Calculated properties

Crystal & Symmetry & Case & Method & Remark & Result \\
\hline
the aqueous cleavage of the Si-Ge bond of Si(GeH3)(OH)F-GeH3 (a cluster model of SiGe) by water & - & 3 further explicit waters, in pure water, associative path & ωB97M-V/SMD//B3LYP-D4 & this method missed its lab check & G(product complex) − G(separated reactants) at 25 °C -86.8 kJ mol⁻¹ \\
product complex of the gas-phase ligand exchange Ir(Me-amd)(CO)2 + SiH2Cl2 → IrCl(CO)2 + SiH2ClN(C(CH3)(NCH3))(CH3) & - & singlet; Me-amd: N,N'-dimethylacetamidinate & ωB97M-V//ωB97X-D3(BJ) & not checked against measurements & enthalpy change from the free reactants at 298 K -78.3 kJ mol⁻¹ \\
HfSiO4 & I41/amd & La on Hf's site next to P on Si's site, charge -2 & r2SCAN & - & Bader partial charge q on one oxygen atom lying 0.5 Å from the defect center -1.47 e; Bader partial charge q on one oxygen atom lying 2.2 Å from the defect center -1.47 e; Bader partial charge q on one oxygen atom lying 2.4 Å from the defect center -1.46 e; Bader charge of one O atom 2.7 Å from the defect center (lower value of the 2 types at that distance) -1.50 e; Bader charge of one O atom 2.7 Å from the defect center (higher value of the 2 types at that distance) -1.21 e; Bader partial charge q on one oxygen atom lying 2.9 Å from the defect center -1.44 e \\
3C-SiC & - & Si-site Au, 3C polytype, charge -2, spin 1/2, about Cs symmetry, nucleus: Au with 4 C at 2.14 to 2.15 Å, part of the defect, 2.14 Å from the atom with the most spin & HSE06 & transition-metal guests' couplings missed their lab check; the orbital term is left out, and may be large & isotropic HFCC of gold-197 -66.2 MHz; ¹⁹⁷Au anisotropic hyperfine coupling b (A_∥ = a + 2b) 20.9 MHz \\
a-Ga-Zn-O (cation ratio Ga:Zn = 1:2) & - & O vacancy holding one H (charge 0; as H on metal; the missing O was bonded to 1 Ga and 3 Zn; nearest metals Ga at 1.7 Å, Zn at 2.0 Å, Zn at 2.8 Å, Zn at 3.1 Å and Ga at 3.5 Å) & r2SCAN & not checked against measurements; a learned potential made the glass; the structure isn't a minimum in HSE06; it may ionize in a larger cell; this form is never the stable one in HSE06 & rms width of the whole ESR spectrum from In, Ga and H hyperfine coupling 4.6 mT; root-mean-square width of the entire electron spin resonance spectrum arising from indium, gallium and hydrogen hyperfine interactions (neglecting the nucleus that broadens it most) 3.6 mT; spin delocalization (participation ratio, fraction of the ~160-atom cell) 0.040 \\
bare tetragonal SrTiO3(001), TiO2-ended & - & ordered monolayer of the carboxylic acid C11H5F17O2 (R-COOH → RCOO* + H*, R = 1H,1H,2H,2H-perfluorodecyl, H* on a surface anion) & r²SCAN+rVV10 on rev-vdW-DF2 geometries & not checked against measurements; a small difference, which magnifies errors & reaction energy ΔE_r per molecule inserted into the monolayer (from 1.65 to 2.20 molecules/nm², negative if downhill) -2.0 eV; reaction energy ΔE_r per molecule inserted into the monolayer (from 2.20 to 3.30 molecules/nm², negative if downhill) -3.2 eV \\
diamond cubic Si & - & pair made of Pt at a substitutional site and a F interstitial, μ_tot(q = 0) = 1 μB, μ_tot(q = -1) = 0 μB, q = 0 in a metastable atomic configuration & HISS & - & mass-weighted displacement ΔQ between charge states 0 and -1 1.98 amu^½ Å; largest atomic displacement between the 0 and -1 charge states 0.12 Å \\
gaseous Htriaz & - & name: 1,3-diisopropyltriazene & G0W0@ωB97X-D3(BJ)//ωB97X-D3(BJ) & - & binding energy of the occupied level numbered 7 from the HOMO, degenerate sets counted once 14.0 eV; binding energy of the occupied level numbered 8 from the HOMO, degenerate sets counted once 14.2 eV; binding energy of the occupied level numbered 9 from the HOMO, degenerate sets counted once 14.6 eV; binding energy of the occupied level numbered 10 from the HOMO, degenerate sets counted once 15.2 eV; binding energy of the occupied level numbered 11 from the HOMO, degenerate sets counted once 15.5 eV; binding energy of the occupied level numbered 12 from the HOMO, degenerate sets counted once 16.5 eV \\
GaEt3 adsorbed on aminated monoclinic HfO2(001), with 3.8 bridging NH2 and 3.8 bridging OH per nm² & - & molecular adsorbate, areal density 0.95 nm⁻² & r²SCAN+rVV10 & the surface is metastable, as it has a lower form & Q_Bader(adsorbate), net -0.06 e; vacuum-level change caused by the adsorbate 0.57 eV \\
dissociation of adsorbed SiH3N(CH3)2 into adsorbed SiH2N(CH3)2 and H on the F-covered, Si-terminated Mo3Si(110) surface (14.8 F nm⁻²) & - & simulation cell of 1.35 nm² in the surface plane & rev-vdW-DF2 & this method missed its lab check on clean surfaces' barriers; the surface itself rearranges; counts from the reactant's rearranged layer; the top may be too high, as its layer is in a higher form than the reactant's; may include a further rebuilding of the surface; the saddle is mainly another motion than the bond's breaking; it binds differently on the clean surface & difference in gas-referenced transition-state energy between the covered and clean surfaces (covered − clean) 2.35 eV \\
one S atom on free-standing monolayer 1H-WS2 with one S vacancy in the upper face & - & landing site when arriving from above & r²SCAN+rVV10 & - & vertical height above the monolayer's mid-plane 1.56 Å; magnetic moment in the PAW sphere of S 0.00 μ_B; shortest distance between the guest S and the W atoms of the sheet 2.41 Å; maximum displacement of the membrane atoms 0.14 Å; total magnetic moment 0.00 μ_B \\
the reaction PF* → F* + P* on Rh(100) & - & - & rev-vdW-DF2 & - & d_TS(F-P), breaking bond 2.15 Å; ν‡ (magnitude of the imaginary frequency, fixed slab) 157 cm⁻¹; net Bader charge of the adsorbate at the transition state -0.27 e; ZPE correction to the forward barrier -0.04 eV \\